Relaxed structures from a DFT study of these cases:
- In on Si's site with added H near the interface of SiO2 on Si0.75Ge0.25(001) strained to Si
- In on Si's site near the interface of SiO2 on Si0.75Ge0.25(001) strained to Si

They can include metastable forms and reference structures, such as a clean host or a free molecule. Learned potentials proposed many of the starting structures, and made any amorphous part.

A periodic cell (Ge20H6InO69Si112, net moment 1 μB), relaxed in HSE06:
208
Lattice="10.8886 0 0 0 10.8886 0 0.5327 0.1803 30.2467" pbc="T T T"
O 2.828 8.194 0.161
O 8.334 2.714 0.259
Si 4.41 4.13 0.64
Si 1.669 7.102 0.595
Si 3.944 9.318 0.634
Si 1.286 1.275 0.711
Si 9.155 9.109 0.745
Si 7.256 1.571 0.762
Si 9.448 3.782 0.842
Si 7.465 7.382 0.765
Si 2.826 5.427 1.85
Si 5.591 8.205 1.94
Si 2.827 0.033 1.968
Si 5.688 2.774 2.045
Si 8.326 5.526 1.966
Si 0.106 8.206 1.956
Si 8.3 10.854 2.088
Si 0.06 2.612 2.173
Si 4.219 1.406 3.306
Si 1.513 4.075 3.308
Si 4.215 6.783 3.256
Si 1.478 9.55 3.336
Si 7.006 4.151 3.388
Si 9.71 6.809 3.354
Si 6.864 9.554 3.395
Si 9.623 1.281 3.509
Si 2.88 8.176 4.645
Si 2.888 2.763 4.691
Ge 0.147 5.418 4.738
Ge 5.543 5.448 4.734
Si 8.312 8.187 4.684
Ge 5.514 0.028 4.767
Si 8.319 2.759 4.765
Ge 0.133 10.821 4.829
Ge 1.534 1.399 6.13
Si 4.197 4.077 6.138
Ge 1.539 6.836 6.11
Ge 6.965 6.842 6.121
Si 4.166 9.507 6.12
Ge 6.936 1.41 6.155
Si 9.671 4.07 6.154
Si 9.619 9.469 6.167
Si 0.138 2.74 7.522
Si 5.554 2.758 7.532
Si 2.871 5.445 7.512
Si 8.315 5.431 7.504
Si 5.565 8.201 7.494
Si 11.012 8.155 7.515
Si 2.859 10.877 7.513
Si 8.299 10.875 7.511
Si 9.645 1.374 8.848
Si 4.216 6.837 8.849
Si 4.195 1.383 8.858
Si 1.521 4.071 8.87
Si 6.953 4.084 8.874
Si 9.66 6.792 8.863
Si 1.491 9.52 8.86
Si 6.929 9.534 8.872
Si 8.307 2.719 10.236
Ge 5.559 5.448 10.244
Si 2.886 8.202 10.224
Si 8.305 8.164 10.204
Ge 11.002 10.892 10.238
Si 2.889 2.744 10.255
Ge 11.013 5.403 10.256
Ge 5.539 10.908 10.257
Si 9.645 4.028 11.639
Ge 1.556 6.804 11.613
Si 9.623 9.507 11.583
Ge 1.541 1.372 11.659
Ge 6.906 1.415 11.688
Si 4.225 4.074 11.673
Ge 6.959 6.822 11.65
Si 4.172 9.568 11.665
Si 11.027 8.188 12.888
Si 11.032 2.716 13.029
Si 8.273 5.344 12.99
Si 5.559 8.23 12.989
Si 8.252 10.82 12.97
Si 5.534 2.779 13.149
Si 2.921 5.444 13.056
Si 2.874 10.914 13.13
Si 9.624 1.282 14.249
Si 1.442 9.447 14.282
Si 1.552 4.059 14.374
Si 4.271 6.887 14.375
Si 6.871 9.551 14.403
Si 4.178 1.439 14.525
Si 6.974 4.12 14.466
In 9.651 6.816 14.498
Si 10.893 10.72 15.577
Si 8.387 2.659 15.674
Si 2.787 8.147 15.688
Ge 5.792 5.734 15.824
Ge 5.58 10.94 15.915
Si 3.027 2.994 15.966
Ge 0.288 5.298 15.967
Si 8.145 8.311 15.951
O 1.079 0.826 16.321
Si 10.079 3.528 17.04
Si 4.232 4.63 17.1
Si 3.938 9.618 17.071
Si 9.392 9.802 17.137
Si 7.323 1.205 17.155
Si 1.856 6.567 17.177
O 2.31 2.601 17.43
Si 0.824 1.932 17.471
Ge 6.855 7.177 17.568
O 8.434 0.131 17.703
O 3.119 5.673 17.713
H 3.011 10.553 17.762
O 6.81 2.057 18.441
H 9.623 3.885 18.396
O 5.041 4.004 18.361
O 10.01 9.005 18.433
O 1.111 7.243 18.456
Si 5.255 8.567 18.646
O 0.405 1.15 18.819
Si 6.333 3.435 19.127
O 7.559 4.502 19.186
O 9.583 6.461 19.193
Si 10.637 7.708 19.179
Si 8.012 6.056 19.412
O 5.883 9.853 19.471
O 4.63 7.584 19.801
Si 10.961 1.23 20.393
O 5.848 3.119 20.618
O 9.367 1.173 20.732
O 11.047 8.165 20.674
O 0.683 2.62 20.908
O 4.659 0.802 21.048
O 7.764 6.354 21.001
Si 5.639 10.415 20.974
O 0.735 10.791 21.054
O 3.265 2.985 21.253
Si 4.529 7.702 21.413
Si 4.722 2.359 21.48
O 7.063 10.883 21.543
O 1.601 4.982 21.653
Si 10.951 9.445 21.655
Si 8.609 0.259 21.846
Si 1.791 3.363 21.806
O 3.017 7.31 21.815
O 4.945 9.217 21.825
O 9.374 9.726 21.906
O 5.512 6.681 22.176
Si 7.006 6.133 22.421
Si 2.318 6.082 22.596
O 6.981 4.575 22.881
O 5.215 2.548 23.01
O 0.8 9.139 23.048
O 8.717 0.989 23.273
O 1.53 2.834 23.305
O 3.473 5.259 23.371
O 7.663 6.985 23.63
O 1.311 6.663 23.709
Si 6.206 3.52 23.844
H 1.977 3.241 24.051
Si 0.644 8.041 24.215
O 9.989 7.748 24.477
Si 8.086 1.225 24.729
O 7.208 2.581 24.689
O 5.34 4.373 24.912
Si 3.922 5.127 24.905
Si 8.56 7.234 24.951
O 7.185 10.819 25.152
O 2.75 4.212 25.557
O 4.047 6.581 25.578
O 1.315 8.58 25.562
O 9.322 1.452 25.743
O 8.714 5.835 25.764
O 7.953 8.39 25.917
O 5.439 8.84 25.955
H 2.79 10.583 26.034
Si 6.877 9.578 26.156
O 0.756 2.7 26.395
Si 4.544 7.677 26.661
Si 2.127 9.436 26.663
Si 10.152 2.247 26.868
Si 2.028 3.579 26.853
O 9.355 3.623 27.211
Si 8.965 5.199 27.23
O 3.25 8.423 27.286
O 3.11 2.639 27.59
O 5.284 4.172 27.666
O 6.91 10.212 27.65
O 1.615 4.797 27.816
O 5.4 6.851 27.77
O 1.101 9.985 27.788
O 10.175 6.037 27.937
O 5.359 1.471 27.995
O 10.341 1.197 28.094
O 7.598 5.37 28.066
Si 4.559 2.846 28.265
Si 6.019 5.463 28.338
Si 6.149 0.257 28.729
Si 0.576 5.545 28.792
Si 11.017 10.784 28.799
O 9.918 9.757 29.412
O 1.387 6.741 29.513
H 7.718 7.327 29.578
O 5.112 10.215 29.551
O 7.223 0.956 29.703
O 4.402 3.154 29.847
O 10.919 4.476 29.861
O 5.766 5.385 29.942
H 2.369 2.39 29.977
O 0.942 0.365 30.108

A periodic cell (Ge20H6InO69Si112, charge +1), relaxed in HSE06:
208
Lattice="10.8886 0 0 0 10.8886 0 0.5327 0.1803 30.2467" pbc="T T T"
O 2.827 8.193 0.162
O 8.335 2.712 0.26
Si 4.407 4.129 0.627
Si 1.666 7.101 0.583
Si 3.944 9.317 0.623
Si 1.281 1.268 0.697
Si 9.15 9.106 0.731
Si 7.256 1.569 0.751
Si 9.45 3.781 0.832
Si 7.461 7.377 0.754
Si 2.825 5.427 1.845
Si 0.102 8.206 1.948
Si 5.591 8.203 1.933
Si 2.825 0.032 1.96
Si 5.684 2.772 2.036
Si 8.324 5.523 1.959
Si 8.301 10.851 2.081
Si 0.065 2.611 2.165
Si 4.213 6.782 3.245
Si 4.217 1.404 3.294
Si 1.514 4.075 3.298
Si 9.709 6.808 3.344
Si 1.476 9.549 3.324
Si 7.003 4.148 3.376
Si 6.863 9.552 3.384
Si 9.624 1.281 3.495
Si 2.88 8.174 4.641
Si 2.887 2.761 4.686
Ge 0.147 5.417 4.731
Ge 5.543 5.449 4.727
Si 8.311 8.185 4.679
Si 8.318 2.758 4.76
Ge 0.133 10.819 4.822
Ge 5.513 10.916 4.759
Ge 1.532 1.396 6.119
Ge 6.934 1.407 6.145
Si 4.199 4.076 6.127
Si 9.671 4.069 6.143
Ge 1.538 6.833 6.101
Ge 6.963 6.84 6.112
Si 4.167 9.507 6.109
Si 9.619 9.468 6.157
Si 0.136 2.738 7.52
Si 5.553 2.757 7.529
Si 2.873 5.443 7.511
Si 8.315 5.43 7.501
Si 5.563 8.2 7.492
Si 11.014 8.153 7.513
Si 2.86 10.876 7.511
Si 8.299 10.873 7.509
Si 4.193 1.383 8.849
Si 9.644 1.373 8.84
Si 4.215 6.836 8.842
Si 1.522 4.069 8.862
Si 6.953 4.083 8.866
Si 9.659 6.792 8.854
Si 1.492 9.518 8.853
Si 6.928 9.532 8.864
Si 8.305 2.717 10.237
Ge 5.562 5.448 10.245
Si 2.883 8.198 10.227
Si 8.305 8.162 10.209
Ge 11.003 10.891 10.236
Si 2.889 2.744 10.261
Ge 11.014 5.403 10.259
Ge 5.538 10.907 10.259
Si 9.644 4.029 11.633
Ge 1.553 6.802 11.613
Ge 6.958 6.822 11.649
Si 9.624 9.509 11.579
Ge 1.538 1.37 11.654
Ge 6.901 1.417 11.684
Si 4.227 4.077 11.669
Si 4.17 9.567 11.659
Si 11.024 8.19 12.899
Si 11.027 2.712 13.036
Si 8.273 5.34 13.002
Si 5.555 8.227 12.997
Si 8.253 10.823 12.97
Si 2.923 5.444 13.063
Si 2.87 10.91 13.134
Si 5.534 2.782 13.157
Si 9.619 1.282 14.256
Si 1.443 9.446 14.29
Si 1.547 4.06 14.364
Si 4.27 6.885 14.385
Si 6.875 9.552 14.393
Si 4.171 1.438 14.516
Si 6.972 4.119 14.477
In 9.65 6.814 14.5
Si 10.894 10.723 15.584
Si 8.388 2.66 15.687
Si 2.788 8.148 15.697
Ge 5.794 5.737 15.835
Ge 5.584 10.938 15.926
Si 3.026 2.999 15.985
Ge 0.296 5.293 15.982
Si 8.141 8.319 15.969
O 1.074 0.846 16.311
Si 10.077 3.532 17.056
Si 4.236 4.636 17.116
Si 3.941 9.617 17.076
Si 7.326 1.208 17.17
Si 1.859 6.574 17.193
Si 9.399 9.807 17.153
O 2.31 2.6 17.44
Si 0.823 1.93 17.484
Ge 6.859 7.174 17.578
O 8.436 0.134 17.71
O 3.12 5.677 17.721
H 3.014 10.558 17.76
O 6.807 2.058 18.45
H 9.624 3.893 18.411
O 5.044 4.003 18.368
O 10.013 9.005 18.441
O 1.11 7.248 18.463
Si 5.258 8.57 18.661
O 0.399 1.137 18.817
Si 6.335 3.437 19.142
O 7.563 4.502 19.179
O 9.584 6.462 19.193
Si 10.638 7.709 19.195
Si 8.017 6.052 19.425
O 5.881 9.862 19.47
O 4.637 7.583 19.806
Si 10.964 1.228 20.399
O 5.854 3.127 20.629
O 9.37 1.175 20.733
O 11.046 8.166 20.685
O 0.692 2.622 20.89
O 4.662 0.812 21.046
O 7.762 6.351 21.005
Si 5.639 10.423 20.979
O 0.739 10.79 21.057
O 3.27 2.994 21.251
Si 4.53 7.705 21.423
Si 4.722 2.366 21.49
O 7.066 10.886 21.539
O 1.6 4.985 21.652
Si 10.953 9.448 21.667
Si 1.793 3.366 21.801
O 3.018 7.31 21.812
O 4.941 9.224 21.823
Si 8.61 0.263 21.85
O 9.376 9.73 21.911
O 5.518 6.692 22.186
Si 7.008 6.135 22.432
Si 2.32 6.083 22.598
O 6.98 4.578 22.888
O 5.214 2.552 23.018
O 0.8 9.141 23.058
O 8.715 0.997 23.274
O 1.524 2.828 23.294
O 3.477 5.26 23.369
O 7.679 6.99 23.628
O 1.317 6.665 23.712
Si 6.206 3.523 23.853
H 1.962 3.235 24.046
Si 0.652 8.042 24.226
O 10.001 7.745 24.499
Si 8.083 1.226 24.732
O 7.207 2.583 24.697
O 5.34 4.377 24.919
Si 3.92 5.129 24.904
Si 8.566 7.234 24.957
O 7.184 10.818 25.148
O 2.747 4.211 25.552
O 4.039 6.582 25.581
O 1.332 8.584 25.566
O 9.319 1.446 25.748
O 8.706 5.831 25.766
O 7.953 8.389 25.919
O 5.439 8.838 25.949
H 2.799 10.593 26.049
Si 6.877 9.576 26.149
O 0.755 2.696 26.389
Si 4.545 7.677 26.658
Si 2.138 9.44 26.669
Si 2.026 3.576 26.846
Si 10.152 2.244 26.866
O 9.358 3.62 27.217
Si 8.963 5.195 27.229
O 3.26 8.427 27.296
O 3.107 2.636 27.586
O 6.909 10.209 27.646
O 5.281 4.172 27.666
O 1.615 4.792 27.813
O 5.407 6.852 27.767
O 1.109 9.981 27.798
O 10.171 6.037 27.937
O 5.358 1.473 27.994
O 10.347 1.198 28.097
O 7.6 5.362 28.075
Si 4.555 2.845 28.258
Si 6.019 5.463 28.332
Si 6.149 0.256 28.719
Si 0.576 5.545 28.782
Si 11.015 10.78 28.794
O 9.911 9.751 29.403
O 1.387 6.74 29.507
O 5.111 10.217 29.549
H 7.713 7.319 29.569
O 7.223 0.951 29.699
O 4.393 3.152 29.844
O 10.924 4.481 29.862
O 5.762 5.387 29.939
H 2.362 2.372 29.952
O 0.922 0.352 30.123

A periodic cell (Ge20H7InO69Si112, charge -2), relaxed in r2SCAN:
209
Lattice="10.8886 0 0 0 10.8886 0 0.5327 0.1803 30.2467" pbc="T T T"
O 2.817 8.201 0.127
O 8.334 2.71 0.226
Si 4.399 4.126 0.644
Si 1.656 7.11 0.583
Si 3.937 9.324 0.618
Si 1.282 1.293 0.709
Si 7.452 7.388 0.744
Si 9.143 9.111 0.735
Si 7.253 1.573 0.755
Si 9.442 3.785 0.824
Si 2.808 5.425 1.841
Si 8.321 5.53 1.946
Si 0.1 8.213 1.949
Si 5.581 8.211 1.931
Si 2.83 0.047 1.955
Si 5.688 2.779 2.043
Si 8.293 10.857 2.084
Si 0.047 2.62 2.17
Si 4.22 1.41 3.311
Si 1.502 4.08 3.314
Si 4.206 6.784 3.251
Si 9.704 6.811 3.349
Si 1.475 9.561 3.331
Si 7.006 4.158 3.386
Si 6.855 9.558 3.398
Si 9.617 1.284 3.511
Si 2.873 8.181 4.646
Si 2.883 2.765 4.698
Ge 0.136 5.425 4.745
Ge 5.539 5.453 4.735
Si 8.306 8.187 4.689
Ge 5.512 0.032 4.778
Si 8.314 2.762 4.772
Ge 0.133 10.827 4.832
Ge 1.532 1.401 6.143
Si 4.197 4.081 6.147
Ge 1.533 6.843 6.118
Ge 6.959 6.845 6.13
Si 4.161 9.509 6.131
Ge 6.934 1.417 6.17
Si 9.665 4.071 6.165
Si 9.617 9.472 6.172
Si 0.139 2.744 7.534
Si 5.552 2.763 7.55
Si 8.304 5.43 7.516
Si 2.867 5.452 7.52
Si 5.564 8.204 7.507
Si 11.006 8.158 7.53
Si 2.856 10.881 7.532
Si 8.301 10.88 7.523
Si 4.196 1.386 8.883
Si 9.649 1.378 8.866
Si 1.525 4.073 8.887
Si 6.951 4.087 8.907
Si 4.217 6.836 8.864
Si 9.653 6.788 8.878
Si 1.485 9.522 8.886
Si 6.925 9.544 8.89
Si 2.889 8.203 10.245
Si 8.295 8.162 10.218
Si 8.31 2.712 10.265
Si 2.899 2.757 10.283
Ge 5.538 5.441 10.273
Ge 11.006 5.396 10.267
Ge 5.554 10.929 10.285
Ge 11.002 10.899 10.268
Ge 1.554 6.795 11.622
Si 9.617 9.502 11.603
Ge 1.555 1.378 11.691
Ge 6.893 1.454 11.745
Si 4.255 4.044 11.734
Si 9.648 4.025 11.675
Ge 6.948 6.817 11.672
Si 4.179 9.582 11.685
Si 11.047 8.198 12.885
Si 8.316 5.396 12.98
Si 5.555 8.239 13.008
Si 8.227 10.808 12.979
Si 11.046 2.714 13.063
Si 2.896 5.415 13.058
Si 2.918 10.949 13.167
Si 5.688 2.93 13.256
Si 9.636 1.236 14.249
Si 1.459 9.452 14.278
Si 1.587 4.026 14.447
Si 4.208 6.905 14.355
Si 4.278 1.494 14.517
In 9.703 6.833 14.546
Si 6.857 9.555 14.456
Si 7.291 4.382 14.805
Si 10.892 10.684 15.583
Si 8.454 2.568 15.732
Si 2.752 8.135 15.707
H 8.21 5.148 15.837
Ge 5.694 5.809 15.837
Si 3.09 2.954 15.941
Ge 11.164 5.286 15.949
Si 8.161 8.286 15.913
Ge 5.574 10.957 15.909
O 1.096 0.781 16.32
Si 10.149 3.483 17.066
Si 4.211 4.621 17.101
Si 3.926 9.626 17.06
Si 9.374 9.766 17.138
Si 7.332 1.149 17.183
Si 1.835 6.509 17.182
O 2.405 2.515 17.432
Si 0.894 1.903 17.466
Ge 6.832 7.212 17.547
O 3.081 5.616 17.779
H 2.997 10.54 17.781
O 8.414 10.951 17.785
H 9.699 3.819 18.435
O 5.047 3.99 18.358
O 6.818 2.017 18.477
O 1.12 7.206 18.484
O 10.019 8.99 18.453
Si 5.263 8.589 18.624
O 0.485 1.102 18.828
Si 6.343 3.42 19.108
O 7.568 4.487 19.179
O 9.573 6.435 19.187
Si 10.633 7.675 19.17
Si 7.985 6.061 19.354
O 5.874 9.877 19.486
O 4.631 7.605 19.802
Si 10.976 1.196 20.373
O 5.863 3.127 20.622
O 9.372 1.141 20.7
O 11.026 8.119 20.692
O 0.671 2.588 20.934
O 7.736 6.369 20.965
Si 5.628 10.426 20.98
O 4.643 0.812 21.079
O 0.726 10.761 21.078
O 3.267 3.005 21.241
Si 4.526 7.713 21.404
Si 4.726 2.378 21.47
O 1.585 4.977 21.649
O 7.047 10.905 21.574
Si 10.93 9.409 21.651
Si 8.607 0.252 21.824
Si 1.787 3.354 21.796
O 3.01 7.316 21.822
O 4.939 9.225 21.847
O 9.352 9.705 21.917
O 5.494 6.685 22.194
Si 7.001 6.145 22.384
Si 2.319 6.073 22.582
O 7 4.588 22.867
O 5.202 2.578 23.015
O 0.775 9.112 23.058
O 8.743 1.001 23.252
O 1.552 2.839 23.312
O 3.479 5.242 23.354
O 7.669 6.999 23.601
O 1.324 6.635 23.724
Si 6.219 3.539 23.828
H 2.032 3.253 24.035
Si 0.648 8.012 24.221
O 10.001 7.703 24.519
Si 8.098 1.23 24.701
O 7.219 2.59 24.675
O 5.371 4.406 24.909
Si 3.937 5.136 24.886
Si 8.543 7.219 24.937
O 7.193 10.821 25.124
O 2.778 4.213 25.555
O 4.038 6.598 25.558
O 1.331 8.561 25.564
O 9.329 1.445 25.732
O 8.656 5.812 25.753
O 7.945 8.383 25.906
O 5.432 8.857 25.936
H 2.794 10.576 26.032
Si 6.88 9.584 26.134
O 0.757 2.713 26.378
Si 4.548 7.685 26.646
Si 2.132 9.43 26.664
Si 2.034 3.585 26.843
Si 10.155 2.247 26.856
O 9.347 3.616 27.2
Si 8.949 5.192 27.22
O 3.261 8.425 27.295
O 3.102 2.63 27.585
O 6.922 10.218 27.63
O 5.267 4.178 27.651
O 5.42 6.856 27.743
O 1.624 4.812 27.799
O 1.101 9.982 27.782
O 10.171 6.04 27.896
O 5.363 1.471 27.963
O 10.35 1.204 28.086
O 7.596 5.349 28.082
Si 4.557 2.84 28.255
Si 6.011 5.463 28.333
Si 6.15 0.256 28.711
Si 0.569 5.554 28.771
Si 11.019 10.787 28.798
O 9.909 9.764 29.395
O 1.367 6.761 29.488
O 5.102 10.209 29.515
H 7.701 7.348 29.552
O 7.221 0.958 29.684
O 4.415 3.135 29.839
O 10.906 4.471 29.823
O 5.74 5.393 29.932
H 2.333 2.415 29.96
O 0.95 0.366 30.1

A periodic cell (Ge20H7InO69Si112, charge -2), relaxed in r2SCAN:
209
Lattice="10.8886 0 0 0 10.8886 0 0.5327 0.1803 30.2467" pbc="T T T"
O 2.814 8.223 0.117
O 8.331 2.73 0.221
Si 1.654 7.134 0.584
Si 3.934 9.339 0.623
Si 1.287 1.318 0.714
Si 4.393 4.137 0.65
Si 9.141 9.126 0.733
Si 7.255 1.593 0.76
Si 9.436 3.802 0.834
Si 7.454 7.412 0.754
Si 2.801 5.442 1.835
Si 8.316 5.547 1.949
Si 0.088 8.233 1.948
Si 5.575 8.232 1.931
Si 2.83 0.063 1.954
Si 5.683 2.795 2.044
Si 8.294 10.868 2.08
Si 0.042 2.638 2.168
Si 4.193 6.809 3.243
Si 4.213 1.431 3.308
Si 1.497 4.098 3.308
Si 9.694 6.835 3.348
Si 1.466 9.581 3.323
Si 6.994 4.184 3.38
Si 6.851 9.576 3.394
Si 9.604 1.308 3.506
Si 2.865 8.204 4.624
Si 2.874 2.785 4.682
Si 8.3 2.796 4.745
Ge 0.123 5.438 4.732
Ge 5.518 5.47 4.721
Si 8.298 8.208 4.672
Ge 5.499 0.046 4.766
Ge 0.114 10.843 4.818
Ge 1.519 1.42 6.128
Ge 6.922 1.451 6.147
Si 4.178 4.101 6.134
Si 9.648 4.089 6.149
Ge 1.526 6.864 6.102
Ge 6.948 6.865 6.117
Si 4.144 9.527 6.116
Si 9.602 9.489 6.162
Si 5.531 2.784 7.529
Si 10.993 2.754 7.51
Si 8.294 5.448 7.504
Si 2.848 5.462 7.505
Si 5.537 8.219 7.488
Si 10.993 8.177 7.512
Si 2.839 10.888 7.516
Si 8.28 10.905 7.495
Si 6.902 9.575 8.846
Si 4.172 1.403 8.856
Si 9.633 1.383 8.854
Si 1.478 4.093 8.855
Si 6.936 4.102 8.883
Si 4.196 6.849 8.852
Si 9.636 6.823 8.861
Si 1.473 9.531 8.877
Si 8.298 2.729 10.235
Si 2.842 2.764 10.227
Si 2.867 8.206 10.238
Si 8.288 8.227 10.17
Ge 10.983 5.42 10.253
Ge 5.536 5.466 10.256
Ge 5.514 10.927 10.253
Ge 10.98 10.898 10.264
Ge 1.532 6.804 11.636
Ge 6.945 6.889 11.621
Si 9.601 9.516 11.622
Ge 1.527 1.392 11.678
Ge 6.905 1.418 11.692
Si 9.633 4.034 11.652
Si 4.17 4.083 11.655
Si 4.157 9.584 11.674
Si 8.271 5.43 12.921
Si 10.993 8.169 12.912
Si 5.552 8.263 13
Si 8.228 10.834 13.016
Si 11.036 2.748 13.055
Si 5.469 2.77 13.086
Si 2.887 5.43 13.084
Si 2.861 10.919 13.148
Si 6.703 4.392 14.196
Si 9.659 1.274 14.27
Si 1.405 9.443 14.3
Si 4.212 6.939 14.36
Si 4.219 1.42 14.544
Si 1.572 4.025 14.471
Si 6.862 9.556 14.468
In 9.655 6.767 14.556
H 7.663 3.512 15.31
Si 10.881 10.71 15.62
Si 2.741 8.161 15.716
Ge 5.717 5.82 15.803
Si 3.091 2.935 15.937
Si 8.183 8.28 15.914
Ge 5.593 10.95 15.942
Si 8.667 2.447 15.979
Ge 11.163 5.286 15.995
O 1.118 0.781 16.346
Si 4.252 4.595 17.055
Si 3.935 9.618 17.079
Si 10.288 3.497 17.245
Si 1.869 6.514 17.193
Si 9.393 9.73 17.175
Si 7.351 1.079 17.295
Si 0.99 1.867 17.535
O 2.508 2.454 17.459
Ge 6.879 7.182 17.551
O 3.139 5.611 17.726
H 3.035 10.524 17.845
O 8.367 10.819 17.889
O 5.111 3.958 18.29
O 10.087 8.937 18.448
O 1.176 7.152 18.538
O 6.831 1.963 18.573
H 9.827 3.802 18.616
Si 5.268 8.544 18.621
O 0.57 1.039 18.874
Si 6.361 3.405 19.125
O 7.604 4.457 19.178
O 9.609 6.406 19.216
Si 10.683 7.637 19.204
Si 8.022 6.03 19.378
O 5.891 9.831 19.472
O 4.631 7.568 19.798
Si 11.016 1.154 20.412
O 5.827 3.187 20.628
O 9.406 1.085 20.694
O 11.056 8.098 20.723
O 4.698 0.813 21.04
O 0.675 2.563 20.964
O 7.748 6.344 20.976
Si 5.651 10.401 20.963
O 0.765 10.732 21.134
O 3.26 2.956 21.277
Si 4.524 7.696 21.402
Si 4.738 2.368 21.48
O 7.079 10.847 21.555
O 1.599 4.954 21.661
Si 10.963 9.379 21.699
Si 8.632 0.215 21.833
Si 1.788 3.333 21.831
O 3.012 7.295 21.822
O 4.93 9.217 21.823
O 9.384 9.675 21.954
O 5.503 6.678 22.185
Si 7.004 6.133 22.398
Si 2.335 6.051 22.596
O 7.003 4.576 22.876
O 5.236 2.544 23.017
O 0.808 9.077 23.1
O 8.745 0.998 23.24
O 1.54 2.834 23.348
O 3.506 5.225 23.354
O 7.659 6.996 23.61
O 1.346 6.602 23.746
Si 6.232 3.521 23.842
H 1.999 3.261 24.079
Si 0.656 7.969 24.257
O 10.002 7.655 24.499
Si 8.121 1.224 24.704
O 7.243 2.584 24.683
O 5.373 4.378 24.916
Si 3.95 5.13 24.895
Si 8.541 7.207 24.948
O 7.218 10.816 25.123
O 4.069 6.598 25.546
O 2.774 4.23 25.561
O 1.305 8.504 25.617
O 9.363 1.442 25.715
O 8.636 5.8 25.759
O 7.97 8.388 25.909
O 5.456 8.855 25.93
H 2.776 10.534 25.982
Si 6.899 9.585 26.144
O 0.768 2.729 26.379
Si 4.573 7.683 26.644
Si 2.135 9.409 26.672
Si 10.17 2.249 26.856
Si 2.044 3.597 26.858
O 9.345 3.608 27.193
Si 8.954 5.185 27.227
O 3.283 8.42 27.29
O 3.118 2.635 27.577
O 6.932 10.226 27.633
O 5.28 4.184 27.653
O 5.446 6.857 27.737
O 1.639 4.817 27.82
O 1.131 9.995 27.794
O 10.188 6.039 27.871
O 5.373 1.478 27.96
O 10.367 1.205 28.078
O 7.612 5.344 28.102
Si 4.569 2.847 28.26
Si 6.025 5.465 28.346
Si 6.158 0.266 28.719
Si 0.573 5.57 28.778
Si 11.036 10.795 28.805
O 9.921 9.774 29.387
O 1.367 6.785 29.483
O 5.106 10.221 29.516
H 7.692 7.362 29.564
O 7.227 0.975 29.686
O 4.416 3.146 29.839
O 10.893 4.5 29.828
O 5.739 5.403 29.938
H 2.324 2.441 29.957
O 0.958 0.385 30.105
